{"formula": "triclinic Mn2CuLiO4", "sg": "P-1", "case": "(001) biaxial strain, ε = -3.6%", "xc": "PBE", "max. atomic spin moment ms [μB]": 3.616}
{"formula": "RuCoB", "sg": "Fmmm", "xc": "PET-OMat-S (machine-learned potential)", "bulk modulus K [GPa]": 258}
{"formula": "PbZrO3", "sg": "Amm2", "xc": "r2SCAN", "calculated direct gap Eg,dir [eV]": 3.339}
{"formula": "LaY2ScO6", "sg": "R3", "case": "-2% uniaxial strain along [11-20]", "xc": "MACE-MPA-0 (machine-learned potential)", "V/N [Å^3/atom]": 15}
{"formula": "rhombohedral iron trifluoride", "sg": "R-3c", "expt.": "density = 3.52 g/cm³ (293 K), a = 5.23, c = 13.38 Å (DO12)", "xc": "PBEsol", "remark": "not the ground state", "mass per unit volume [g/cm³]": 3.647, "avg. NN distance rNN [angstrom]": 1.939, "lattice constant a [angstrom]": 5.149, "lattice parameter c [angstrom]": 13.43, "mean distance d_avg of the 6 nearest atoms from the Fe site [angstrom]": 1.939}
{"formula": "SnPb3S4", "sg": "Cmmm", "case": "at 6 GPa", "xc": "LDA", "remark": "without LO-TO splitting", "highest phonon wavenumber at q = 0 (without LO–TO splitting) [cm^-1]": 274}
{"formula": "Sn2S3Se", "sg": "P3m1", "xc": "optB88-vdW", "remark": "doubtful", "orientationally averaged effective hole mass (harmonic average) [m_0]": 1.492}
{"formula": "monoclinic ordered Sc0.875Al0.125N", "sg": "C2/m", "xc": "r2SCAN0", "calculated direct gap Eg,dir [eV]": 3.190}